We ran r²SCAN+rVV10 on a T-phase (P4mm) PbTiO$_{3}$ (001) layer between two grounded Ir (001) contacts (16 cation planes thick, ending in TiO2 below and PbO above, fcc Ir strained to fit the film, abrupt single-domain model, polarized away from the top interface, at the interface that the polarization points toward) (remark: not checked against measurements) and found that its number of contacts per unit area between film O and electrode Ir atoms is 13.3 per nm², its length of the shortest contact between oxygen in the film and iridium in the electrode is 2.13 angstrom, its mean interfacial bond length between film O and electrode Ir is 2.14 angstrom, its number of contacts per unit area between film Ti and electrode Ir atoms is 26.6 per nm², its length of the shortest contact between titanium in the film and iridium in the electrode is 2.73 angstrom and its mean interfacial bond length between film Ti and electrode Ir is 2.73 angstrom.